the reaction MoO2(acac)2* + H* → MoO2(acac)* + Hacac* on Mo(321) precovered with 7.8 H per nm², 1.67 nm² cell, Hacac: acetylacetone (enol), acac: acetylacetonate by harmonic transition-state theory on RPBE//rev-vdW-DF2 (remark: the barrier may be far too high, as the path may not begin at the reactant's lowest pose; DFT didn't follow the whole path; may be too fast, as any rise to the separated fragments isn't counted) -> log10 of the forward rate constant in s⁻¹ (200 °C, per site at unit coverages) 0.6, log10 of the forward rate constant in s⁻¹ (300 °C, per site at unit coverages) 2.9, log10 of the forward rate constant in s⁻¹ (400 °C, per site at unit coverages) 4.5
InGaZnO₄ (R3m) containing 1.4×10²¹ cm⁻³ of S_O defects (2.78% of O sites), Ga and Zn in different layers, q = 0 dopant with periodic images, nearest neighbors 1 Ga and 3 Zn, r2SCAN lattice of the undoped host, site point group m, no SOC by HSE06 on r2SCAN geometries (remark: not checked against measurements) -> theoretical band gap of the undoped host 2.995 eV
the reaction AlCl3* → AlCl2* + Cl* on Al-terminated θ-CuAl2(001) precovered with 2.2 hfac per nm², 1.83 nm² cell, hfac: hexafluoroacetylacetonate by harmonic transition-state theory on r2SCAN+rVV10//rev-vdW-DF2 (remark: the same calculation in rev-vdW-DF2 missed its lab check on clean surfaces' barriers; the surface itself rearranges; counts from the reactant's rearranged layer; the search may have missed a lower arrangement of the layer; may be too fast, as any rise to the separated fragments isn't counted) -> log10 of the reaction probability per collision from the gas (300 °C, if the layer doesn't block it) 0.0
PF₂ adsorbed on the Rh (100) facet by r2SCAN+rVV10//rev-vdW-DF2 (remark: the same calculation in rev-vdW-DF2 missed its lab check) -> formation energy (against HF(g), PH3(g) and H2(g)) -3.44 eV
amorphous In-Ga-Zn oxide (In:Ga:Zn = 1:2:1), Zn atom (bonded to 6 O; to 5 O without the defect; 2.33 Å from the defect) at interstitial H (charge -1; as a hydroxyl; nearest metals Zn at 2.3 Å, Zn at 2.4 Å, Zn at 2.6 Å, Ga at 2.8 Å and Ga at 3.5 Å) by LAK on r2SCAN geometries (remark: such values missed their lab check; a learned potential made the glass; metals trap two of the electrons, and in HSE06 such forms are almost never as stable as charge +1; includes a lasting rearrangement of the glass) -> quadrupole coupling C_Q of ⁶⁷Zn -16.5 MHz
amorphous In-Zn oxide (In:Zn = 1:2), Zn atom (bonded to 4 O; 3.36 Å from the defect) at interstitial H (charge -1; as H on metal; nearest metals In at 1.9 Å, Zn at 2.0 Å, In at 2.2 Å, In at 3.2 Å and In at 3.2 Å) by DFT-r2SCAN (remark: not checked against measurements; a learned potential made the glass; usually not the lowest form at this charge; without the cell's charged background, about 0.2 eV higher per unit of positive charge; with the core hole its sign may differ) -> initial-state Zn 1s binding-energy shift (relative to its element's mean in the defect-free film) -0.17 eV, initial-state Zn 1s binding-energy shift (relative to the same atom without the defect) -0.03 eV
amorphous indium gallium oxide with an atomic In:Ga ratio of 3:1, Ga atom (neighbours O at 1.89, 1.91, 1.94 and 2.05 Å; H at 1.65 Å; nearest metal In at 3.15 Å; 1.65 Å from the defect) at an O vacancy holding two H (charge 0; as two H on metals; the missing O was bonded to 3 In and 1 Ga; nearest metals Ga at 2.1 Å, In at 2.2 Å, In at 2.2 Å, In at 2.3 Å and In at 3.6 Å) by DFT-r2SCAN (remark: not checked against measurements; a learned potential made the glass; with the core hole its sign may differ) -> initial-state Ga 1s binding-energy shift (relative to its element's mean in the defect-free film) 0.30 eV, initial-state Ga 1s binding-energy shift (relative to the same atom without the defect) 0.14 eV
prereaction complex for gas-phase formation of CoHBr(CO)₃ from Co(CO)₃ and HBr by oxidative addition (OA), doublet state by ωB97X-D3(BJ) -> Br-H distance (bond that the reaction breaks) 1.43 Å, Br-H Mayer bond order (bond that the reaction breaks) 0.95, Co-Br distance (bond that the reaction forms) 2.45 Å, Co-Br Mayer bond order (bond that the reaction forms) 0.41, Co-H distance (bond that the reaction forms) 3.13 Å, Co-H Mayer bond order (bond that the reaction forms) 0.00
bare MgO(100), etch step SF4(g) → F (on 1 Mg) + SF3 (on 2 Mg and 1 O), with the surface's Mg-O parted (SF4 breaking its S-F bond), 1.41 nm² cell by r2SCAN+rVV10 (remark: the saddle covers only a later part of the step) -> change in the cell's outward dipole (at the transition state, from the surface before the step) -0.75 e Å
diamond (carbon), substitutional Na atom, charge -2, spin 1/2, about C3v symmetry, nucleus: C with 3 C at 1.47 Å and 1 Na at 1.86 Å, with the most spin by DFT-HSE06 -> isotropic ¹³C hyperfine coupling a 94.5 MHz, axial ¹³C hyperfine coupling b (A∥ = a + 2b) 75.5 MHz, net spin on the atom (in its Voronoi cell) 0.600 electrons, net s spin on the atom (in its PAW sphere) 0.027 electrons, net p spin on the atom (in its PAW sphere) 0.408 electrons
a Si vacancy near the interface of SiO2 on relaxed Si0.5Ge0.5(001), 1.8 Å into the Si0.5Ge0.5 from interface 2, at a site bonded to 1 Ge + 1 O + 2 Si by DFT-HSE06 (remark: one site in one model; one charge is only metastable; the defect moves or rebonds away from this site; includes a wider rearrangement of the stack; this method missed its lab check) -> vertical level above valence band of Si0.5Ge0.5 (charge +2 to +1) -0.08 eV, relaxation energy after the vertical transition (charge +2 to +1) 0.24 eV, mass-weighted displacement ΔQ between the charge states (+2/+1) 3.6 amu^½ Å
IGZO in P2/m, W substituting for Ga, Ga and Zn ordered in rows, charge +1, spin 1, about Cs symmetry, nucleus: W with 5 O at 1.88 to 2.14 Å, part of the defect and with the most spin by PBEsol on HSE06 geometries (remark: transition-metal guests' couplings missed their lab check; the orbital term is left out, and may be large; the isotropic part lacks core polarization) -> axial ¹⁸³W hyperfine coupling b (A∥ = a + 2b) 12.7 MHz